Computed values

crystal  system  functional  remark  interlayer shear mode of rigid layers [cm-1]  interlayer breathing mode of rigid layers [cm-1]
bilayer ZnI2 in the CdI2 structure, parallel, AbC BcA stacked  bottom-up stacking notation, uppercase anions  optB86b-vdW  not checked against measurements  11.6  24.1